gaseous Ru(CO)4(OH2) was studied in ωB97M-V//PBE0-D3(BJ), where its spin multiplicity 2S+1 of the electronic ground state equals 1.

A Cl atom (bonded to Mo; one of 2 alike) of intact adsorbed MoO2Cl2 on Si(100)-2×1 surface saturated with H–Si–Si–NH2 dimers, all oriented the same way within a row (adsorbed at an areal density of 0.85/nm²) was studied in r2SCAN ΔSCF on r2SCAN+rVV10 geometries (remark: its lab check passed, but had no case like this; at best metastable, as a reacted form is lower), where its BE(Cl 2p3/2) relative to E_vac of the surface prior to adsorption (single-line experimental calibration) equals 202.53 eV.